With a dielectric-dependent hybrid+SOC, we obtain for the junction between BaTi0.25Zr0.75O3 and Pb0.5Sr0.5SnO3, strained to BaTi0.25Zr0.75O3 (001) (remark: this method failed a lab check: barrier for electrons) a conduction band step from BaTi0.25Zr0.75O3 to Pb0.5Sr0.5SnO3 of -0.749 eV.

With a dielectric-dependent hybrid+SOC, we obtain for the junction between BaTiO3 and Sr0.5Ba0.5HfO3, strained to Ba0.5Ca0.5HfO3 (001) (remark: this method failed a lab check: barrier for electrons) a conduction band step from BaTiO3 to Sr0.5Ba0.5HfO3 of 2.128 eV.

With HSE06+SOC, we obtain for the junction between GaN and AlN, strained to Al0.9375Ga0.0625N (0001) a conduction band step from GaN to AlN of 1.413 eV, a calculated band gap Eg of GaN of 3.322 eV and a calculated band gap Eg of AlN of 5.602 eV. In experiments on the interface of GaN with AlN, the conduction band offset is 2.05 eV (in size, (0001) face).

Calculations on the junction between In0.125Ga0.875As0.5625P0.4375 and Al0.625In0.375P, strained to GaAs (001) with HSE06+SOC yield a conduction band step from In0.125Ga0.875As0.5625P0.4375 to Al0.625In0.375P of -0.055 eV, a valence band step from Al0.625In0.375P to In0.125Ga0.875As0.5625P0.4375 of 0.636 eV, a calculated band gap Eg of In0.125Ga0.875As0.5625P0.4375 of 1.559 eV and a calculated band gap Eg of Al0.625In0.375P of 2.141 eV.